Computed values

Zr3Cu4Si4 in #71 by r2SCAN meta-GGA -> phonon contribution to the Helmholtz free energy (T = 50 K) 41 meV per atom, phonon contribution to the Helmholtz free energy (T = 100 K) 38 meV per atom, phonon contribution to the Helmholtz free energy (T = 200 K) 24 meV per atom, phonon contribution to the Helmholtz free energy (T = 298 K) 0.0 meV per atom, phonon contribution to the Helmholtz free energy (T = 600 K) -115 meV per atom, phonon contribution to the Helmholtz free energy (T = 1000 K) -327 meV per atom